At the DFT-HSE06 level, SrAsF in Cmcm (on the lattice of BaAsF) (remark: doubtful: the k-mesh, or the interpolation on it, may be too coarse) shows a DOS near EF (about ±0.2 eV) of 0.171 states/eV per atom.
According to r2SCAN-L, Zr5S4 in I4/m (+1.5% biaxial strain in the (001) plane) has a DOS near EF (about ±0.2 eV) of 0.745 states/eV per atom.
According to rev-vdW-DF2, In2Ga2Te3O3 in Cm, monoclinic has a DOS near EF (about ±0.2 eV) of 0.099 states/eV per atom.
At the AM05 level, Zr2PtRu3Si4 in P-4m2, tetragonal shows a DOS near EF (about ±0.2 eV) of 0.636 states/eV per atom.
According to r2SCAN+SOC, MgHfNbC in P2/m, monoclinic has a DOS near EF (about ±0.2 eV) of 0.610 states/eV per atom.
At the DFT (LDA) level, TiMn2Al in P4/mmm, tetragonal shows a DOS near EF (about ±0.2 eV) of 0.669 states/eV per atom, an average vF of 2.259 10⁵ m/s, a near-EF spin polarization of -53.30 % and a largest on-site spin moment of 1.579 μ_B.
At the DFT-PBEsol level, AsAl3N3Sb in Cm, monoclinic (constrained to the InAl3N3Sb lattice) shows a DOS near EF (about ±0.2 eV) of 0.140 states/eV per atom.
According to DFT-r2SCAN, Co2Ag3Ir3 in Amm2, orthorhombic (constrained to the Co2Ag3Cu3 lattice) has a DOS near EF (about ±0.2 eV) of 0.764 states/eV per atom, a near-EF spin polarization of -15.98 % and a largest on-site spin moment of 1.910 μ_B.
At the DFT-r2SCAN level, In6GaBi in P4/mmm, tetragonal (+3% equibiaxial strain in (100), other strain components zero) shows a DOS near EF (about ±0.2 eV) of 0.452 states/eV per atom and a ⟨σ∥⟩ (tension positive) of 2.193 GPa.
At the DFT (LDA) level, InAlNSb in P3m1, trigonal shows a DOS near EF (about ±0.2 eV) of 0.229 states/eV per atom.
At the DFT-HSE06 level, antiperovskite Sc3InN (under an applied pressure of 4.5 GPa) shows a DOS near EF (about ±0.2 eV) of 0.362 states/eV per atom.
According to MS-B86bl, NbWMoS6 in P3m1, trigonal (uniaxial strain ε = -1.5% along [11-20]) has a DOS near EF (about ±0.2 eV) of 0.281 states/eV per atom.
At the PBEsol+U level, LaMn2Sn2 in I4/mmm shows a DOS near EF (about ±0.2 eV) of 0.839 states/eV per atom and a largest on-site spin moment of 3.257 μ_B.
At the HSE12 level, Cu2In3Bi2 in C2/m, monoclinic (constrained to the Cu2In3Sn2 lattice) shows a DOS near EF (about ±0.2 eV) of 0.302 states/eV per atom.
According to DFT-r2SCAN, Zr4CoPdP2 in Pm, monoclinic has a DOS near EF (about ±0.2 eV) of 0.632 states/eV per atom.
According to HISS, Mn3FeB3C in Pm, monoclinic (+1.6% biaxial strain parallel to (001)) has a DOS near EF (about ±0.2 eV) of 0.185 states/eV per atom, a near-EF spin polarization of -7.12 % and a largest on-site spin moment of 3.152 μ_B.
At the WC level, W2PtAl3 in R-3m, rhombohedral shows a DOS near EF (about ±0.2 eV) of 0.497 states/eV per atom.
According to DFT-PBEsol, Pt5CuP in P4/mmm, tetragonal (-1.5% biaxial strain parallel to (001)) has a DOS near EF (about ±0.2 eV) of 0.715 states/eV per atom, a strain energy per atom of 7.239 meV atom⁻¹ and a ⟨σ∥⟩ (tension positive) of -5.596 GPa.
At the v2-sregTM level, Ti2Cu3 in I4/mmm shows a DOS near EF (about ±0.2 eV) of 0.661 states/eV per atom, a near-EF spin polarization of -17.26 % and a largest on-site spin moment of 0.381 μ_B.
At the rMS-RPBEl level, WTa5Al2 in P-4m2 (remark: doubtful: the average over energy may be far from the value at the Fermi level itself, and can even change the other way) shows a DOS near EF (about ±0.2 eV) of 1.281 states/eV per atom.
At the DFT-HSE06 level, PtAuPb2 in P-3m1 shows a DOS near EF (about ±0.2 eV) of 0.395 states/eV per atom and an average vF of 9.765 10⁵ m/s.
At the DFT-PBEsol level, KSmO2 in R-3m shows a DOS near EF (about ±0.2 eV) of 1.586 states/eV per atom, an average vF of 0.535 10⁵ m/s, a near-EF spin polarization of 100 % and a largest on-site spin moment of 5.033 μ_B.
At the TM level, AsSb2Se4 in R-3m (on the lattice of AsSb2Te4) (remark: doubtful: a control may not isolate what it is meant to, or may not be quite as described) shows a DOS near EF (about ±0.2 eV) of 0.340 states/eV per atom.
According to DFT (LDA), Np in P4/nmm, tetragonal (+3% biaxial strain parallel to (001)) has a DOS near EF (about ±0.2 eV) of 2.729 states/eV per atom and an average vF of 1.741 10⁵ m/s.